Calculated properties

Within ωB97M-V//ωB97X-D3(BJ), gaseous BiS (name: bismuth monosulfide) (remark: not checked against measurements) is found to have an IE_v of 7.86 eV, an adiabatic ionisation potential (AIP) of 7.84 eV, a vertical electron affinity (VEA) of 1.45 eV, an EA_ad of 1.62 eV and an anion VDE of 1.65 eV.
gaseous As(vinyl)2 (name: divinylarsenic) was studied in r2SCAN-D4//ωB97X-D3(BJ) (remark: not checked against measurements), where its IE_v equals 7.51 eV, its adiabatic ionisation potential (AIP) equals 7.49 eV, its vertical electron affinity (VEA) equals 1.18 eV, its EA_ad equals 1.31 eV and its anion VDE equals 1.32 eV.